DFT results

ωB97M-V//ωB97X-D3(BJ) run on dissociative electron attachment to gas-phase PH2I yielding I⁻ and PH2 (remark: not checked against measurements) finished: thermochemical threshold energy at 0 K = -0.83 eV